Q: What does MS2 give for PtNi (R-3m)?
A: The total magnetic moment per atom is 0.58 Bohr magnetons per atom.
Measurements on PtNi (disordered, Fm-3m) find a saturation moment per atom of 0.25 μB (disordered, vibrating sample magnetometer).

Task: estimate the r2SCAN result for RbIrAsO6 (P312).
Answer: total magnetic moment per atom 0.32 Bohr magnetons per atom

Task: estimate the HSE06 result for TiV2MoO6 (R3) (remark: doubtful).
Answer: total magnetic moment per atom 0.20 Bohr magnetons per atom

Task: estimate the PBEsol result for dimanganese trisulfide (Mn2S3) (R-3c) (biaxial ε_∥ = -1%, (0001) plane).
Answer: total magnetic moment per atom 0.00 Bohr magnetons per atom

Task: estimate the PBEsol result for FeRhCu (P4/nmm) (on the lattice of FeRhPd).
Answer: total magnetic moment per atom 0.93 Bohr magnetons per atom

Task: estimate the optB88-vdW result for BiFe2F9 (P321) (remark: not the ground state).
Answer: total magnetic moment per atom 0.83 Bohr magnetons per atom

Task: estimate the SOGGA11 result for CoNi5 (P2/m) (+1% biaxial strain in the (100) plane).
Answer: total magnetic moment per atom 0.82 Bohr magnetons per atom

Q: What does WC give for Zr2VNi4Si4 (Imm2)?
A: The total magnetic moment per atom is 0.08 Bohr magnetons per atom.

Q: What does OFR2 give for Fe3CoMn2 (C2/m) (biaxial ε_∥ = +1.6%, (001) plane) (remark: doubtful)?
A: The total magnetic moment per atom is 0.23 Bohr magnetons per atom.

Task: estimate the HSE06 result for Co2Ag3Al3 (P4/mmm) (2.5 GPa).
Answer: total magnetic moment per atom 0.34 Bohr magnetons per atom

Q: What does PBEsol give for Cs4RhO4 (C2/m)?
A: The total magnetic moment per atom is 0.33 Bohr magnetons per atom.

Q: What does r2SCAN give for Fe3Si2 (R-3m) (under biaxial strain of -2.25% in the (0001) plane, other dimensions fixed)?
A: The total magnetic moment per atom is 1.18 Bohr magnetons per atom.

Task: estimate the PBEsol result for FeCoPd4Ni10 (C2/m) (uniaxially strained by +1% along [010], zero transverse strain).
Answer: total magnetic moment per atom 0.74 Bohr magnetons per atom

Q: What does r2SCAN-L give for TaTiCo10 (Pmmm) (remark: doubtful)?
A: The total magnetic moment per atom is 0.99 Bohr magnetons per atom.

Q: What does PBEsol give for Li2MnSiSe4 (I-42m) (under biaxial strain of +2.25% in the (001) plane, other dimensions fixed)?
A: The total magnetic moment per atom is 0.62 Bohr magnetons per atom.

Q: What does r2SCAN give for Co4Ga (I4/m)?
A: The total magnetic moment per atom is 1.34 Bohr magnetons per atom.

Q: What does HSE06 give for B1 uranium monoantimonide?
A: The total magnetic moment per atom is 1.49 Bohr magnetons per atom.

Q: What does PBEsol give for Mn2Fe3Pt3 (R3m) (12 GPa) (remark: doubtful)?
A: The total magnetic moment per atom is 0.00 Bohr magnetons per atom.

Q: What does HISS give for ErTlS2 (R-3m)?
A: The total magnetic moment per atom is 0.75 Bohr magnetons per atom.

Q: What does LDA give for Hf2VS6 (R-3) (+3% biaxial strain in the (0001) plane)?
A: The total magnetic moment per atom is 0.11 Bohr magnetons per atom.

Q: What does r2SCAN give for HfZrMoTiO8 (P222) (+1.6% axial strain in the [010] direction)?
A: The total magnetic moment per atom is 0.17 Bohr magnetons per atom.

Q: What does MS1 give for TiV2Ta3Ge3 (Amm2)?
A: The total magnetic moment per atom is 0.34 Bohr magnetons per atom.

Q: What does PBEsol give for TaMnIr2 (Pmmm) (8 GPa) (remark: not the ground state)?
A: The total magnetic moment per atom is 0.00 Bohr magnetons per atom.

Task: estimate the HISS result for MnFe4Al3 (P4/mmm) (+2% axial strain in the [001] direction) (remark: doubtful: it relaxed to a cell whose proportions differ from the given one's by over 8%).
Answer: total magnetic moment per atom 1.92 Bohr magnetons per atom